Computed values

| Compound | Space group | Method | Calculated lowest direct bandgap [eV] | Direction-averaged hole mass m_h (harmonic mean) [m₀] |
|---|---|---|---|---|
| orthorhombic ordered AlAs₀.₅Sb₀.₅ | Pmc2₁ | HSE | 1.542 | 0.272 |